Computed values

1. Ag at the fcc Cu Σ27(115)[1-10] symmetric tilt grain boundary, Cu substitutional site, 0.3 Å off the boundary plane, 1 solute/1.00 nm²: DFT-r2SCAN (remark: this method missed its lab check) ΔE<sub>seg</sub> (bulk Cu substitutional reference, negative = exothermic segregation) -0.06 eV